Formula, Symmetry, Case, Method, Remark, Result
NaRuBi2O6, P2_1/c, -, GGA-PBEsol, not the ground state, D(E) averaged from about 0.4 eV below to about 0.4 eV above EF 0.325 states/eV per atom; spin polarization near the Fermi level -12.07 %; shear modulus (VRH average) 42.49 GPa; Young's modulus (Voigt–Reuss–Hill average) 106.2 GPa; largest single-site spin moment (m_max) 1.416 μB; ν_VRH 0.250
LaNiSb2, P4/nmm, "Al substituting for Ni, 25% Al", DFT-LDA, -, D(E) averaged from about 0.4 eV below to about 0.4 eV above EF 0.564 states/eV per atom
NbAl3, Pm-3m, -, OFR2, -, D(E) averaged from about 0.4 eV below to about 0.4 eV above EF 0.514 states/eV per atom
Co4Cu5AgAl4, P-1, -, MGGAC, -, D(E) averaged from about 0.4 eV below to about 0.4 eV above EF 0.553 states/eV per atom
Ba3MgY3Se8, R-3m, "neutral vacancy on the Ba sublattice (V_Ba), 30-atom host supercell", HISS, -, D(E) averaged from about 0.4 eV below to about 0.4 eV above EF 0.000 states/eV per atom
Zr3S2Te4, P3m1, "Se atom occupying a S lattice site (Se_S) (site 1 of 2), x_Se = 25%", r²SCAN+D3(BJ)-ATM, -, D(E) averaged from about 0.4 eV below to about 0.4 eV above EF 0.226 states/eV per atom
MoAs (molybdenum monoarsenide), P3m1, -, GGA-PBEsol, -, D(E) averaged from about 0.4 eV below to about 0.4 eV above EF 0.470 states/eV per atom
LaPdTl, P31m, "Pb atom occupying a Tl lattice site (Pb_Tl), sublattice concentration 1/9", r2SCAN meta-GGA, -, D(E) averaged from about 0.4 eV below to about 0.4 eV above EF 0.595 states/eV per atom